First-principles data

an isolated pair of neutral Zr and In atoms, lowest electronic state found, head-on collision, by centre-of-mass energy by scalar-relativistic r2SCAN (remark: not checked against measurements; r2SCAN's free Zr atom has a configuration that isn't the lowest in CCSD(T)) -> distance of closest approach (at 1 eV) 2.164 Å, distance of closest approach (at 3 eV) 2.037 Å, distance of closest approach (at 10 eV) 1.786 Å, distance of closest approach (at 30 eV) 1.511 Å, distance of closest approach (at 100 eV) 1.198 Å
aqueous half-reaction [CrO2F3(OH)]²⁻ + 3 H⁺ + 3 e⁻ ⇌ [CrF3(OH)2(H2O)]²⁻ by ωB97M-V/SMD//B3LYP-D4 with no outer waters (remark: this method missed its lab check; the method's mean absolute error on like measurements is 0.49 V) -> standard reduction potential vs SHE 1.83 V
wurtzite-type GaN with lutetium substituted on 33.3% of the cation sites, (0001) film, biaxial strain ε = -1%, one quasi-random cation arrangement in a Ga32Lu16N48 cell by r2SCAN (remark: not checked against measurements) -> static permittivity perpendicular to c (at fixed strain) 10.31, static permittivity along c (at fixed strain) 12.41
4-atom Cu cluster on bare Si0.5Ge0.5(100), with buckled dimers (p(2×2)), not reacted with the substrate by r2SCAN+rVV10 (remark: this method missed its lab check; an atom lies within the surface) -> energy of the heaped or upright form less the flat-lying form 0.26 eV
t-HfO2, indium atom occupying a hafnium lattice site by HSE06 (remark: this charge state isn't settled) -> distance from the In atom to its nearest neighbour, O (charge +1) 2.09 Å, displacement of the In atom from the lattice site (charge +1) 0.04 Å, distance from the In atom to its nearest neighbour, O (charge -1) 2.10 Å, displacement of the In atom from the lattice site (charge -1) 0.01 Å, distance from the In atom to its nearest neighbour, O (charge -3) 2.48 Å, displacement of the In atom from the lattice site (charge -3) 0.00 Å
dissociative electron capture by gaseous HOF to give OH⁻ and atomic fluorine by PBE0-D3(BJ)//ωB97X-D3(BJ) (remark: not checked against measurements) -> thermochemical threshold energy at 0 K 0.36 eV
amorphous Al2O3 with 7.2 OH per 100 Å² of surface, reaction O-H* + SiCl4 → O-SiCl3* + HCl, supercell area of 1.11 nm² by ωB97M-V//r2SCAN+rVV10 (remark: r2SCAN+rVV10 missed its lab check on barriers; a higher saddle may lie on the way; one patch of a glass that a learned potential made; other bonds change too; the slab has a lower form) -> transition-state energy (relative to the separated reactants) -0.77 eV
aqueous C6H11N3O2²⁺, singlet, protonated at amine N, carboxyl O and ring N ×2; ligand, in any protonation state: L-histidinate by B3LYP-D4/C-PCM with 12 explicit outer waters -> mean number of hydrogen bonds donated to the outer waters 6, mean number of hydrogen bonds accepted from the outer waters 1.7